Simulation summary

tetragonal Y<sub>2</sub>CuGa (P4/mmm); r2SCAN; resistivity × MFP, worst axis: 16.0 ×10⁻¹⁶ Ω m²